Simulation summary

| Crystal | Functional | Remark | Result |
|---|---|---|---|
| amorphous Ti67Nb17Ga9Zr7 oxide | r2SCAN+rVV10 | a learned potential made the glass | Born effective charge averaged over Ga atoms 3.53 e; Born effective charge averaged over Nb atoms 6.25 e; Born effective charge averaged over O atoms -2.59 e; Born effective charge averaged over Ti atoms 5.23 e; Born effective charge averaged over Zr atoms 5.54 e |
| amorphous germanium-tellurium-selenium (21 at.% Ge, 51 at.% Te and 28 at.% Se) | r2SCAN+rVV10 | a learned potential made the glass | vibrational specific heat (harmonic, T = 100 K) 0.185 J/(g K); vibrational specific heat (harmonic, T = 150 K) 0.211 J/(g K); vibrational specific heat (harmonic, T = 200 K) 0.224 J/(g K); vibrational specific heat (harmonic, T = 250 K) 0.230 J/(g K); vibrational specific heat (harmonic, T = 300 K) 0.234 J/(g K); vibrational specific heat (harmonic, T = 400 K) 0.238 J/(g K) |